Simulation summary

MgSc2HfO6 [R-3, rhombohedral] | HSE | density 5.318 g cm⁻³ | mean nearest-neighbour distance 2.063 Å | a-axis lattice constant 5.394 Å | unit-cell edge length c 14.45 Å | ⟨d⟩ from the Sc site to its 3 NNs 2.051 Å
rock-salt TiC [Fm-3m, cubic] | r²SCAN | N(E) within ~0.2 eV of EF 0.127 states/eV per atom | directionally averaged bare plasma frequency 3.800 eV | ρ × λ (directional average) 23.54 10⁻¹⁶ Ω m²
Pb3CdS2Se2 [R3m, rhombohedral] | GGA-PBEsol | a-axis lattice constant 4.158 Å | unit-cell edge length c 40.69 Å | density 7.816 g cm⁻³ | mean nearest-neighbour distance 2.905 Å
YNbO4 [I4_1/amd, tetragonal], constrained to the YVO4 lattice | r2SCAN+D3(BJ)-ATM (remark: without LO-TO splitting) | top zone-centre optical mode 992 cm⁻¹ [experimental value: unstrained YNbO4 (M fergusonite (monoclinic), C2/c): highest zone-centre phonon 815 cm⁻¹ (powder, Raman-active modes only, Raman spectroscopy)]